DFT results

We ran r2SCAN on orthorhombic Cd1 In2 N4 Si1 in Pmn21, No. 31 and found that its shear modulus is 72 GPa and its Young's modulus is 188 GPa.
When rhombohedral Ba6 F6 O6 W1 in R-3, No. 148 is calculated with r2SCAN, the shear modulus is 25 GPa and the Young's modulus is 68 GPa.
We ran r2SCAN on Ru5Os4Ga3Al3Si9 in P-1 and found that its shear modulus is 120 GPa and its Young's modulus is 302 GPa.
When orthorhombic Na1 O4 Pt1 Rh1 in Imma, No. 74 is calculated with r2SCAN, the shear modulus is 44 GPa and the Young's modulus is 120 GPa.
When cubic Pb1 Te2 in Pa-3, No. 205 is calculated with r2SCAN, the shear modulus is 7 GPa and the Young's modulus is 21 GPa.
When tetragonal Ag4 Au4 Li1 in I4/mmm, No. 139 is calculated with r2SCAN, the shear modulus is 30 GPa and the Young's modulus is 83 GPa.
We ran r2SCAN on SiPS in Pbam and found that its shear modulus is 30 GPa and its Young's modulus is 73 GPa.
We ran r²SCAN+D4 on orthorhombic Ge1 Se1 in Cmcm, No. 63 and found that its shear modulus is 17 GPa and its Young's modulus is 43 GPa.
When alphaII-VO(PO4) is calculated with r²SCAN+U, the shear modulus is 43 GPa and the Young's modulus is 97 GPa.
When trigonal C1 Nb2 in P-3m1, No. 164 is calculated with PBEsol, the shear modulus is 66 GPa and the Young's modulus is 182 GPa.
We ran r²SCAN+rVV10 on monoclinic Se8 Ta5 in C2/m, No. 12 and found that its shear modulus is 37 GPa and its Young's modulus is 95 GPa.
When orthorhombic Al1 B8 Li1 Y2 in Amm2, No. 38 is calculated with r2SCAN, the shear modulus is 161 GPa and the Young's modulus is 368 GPa.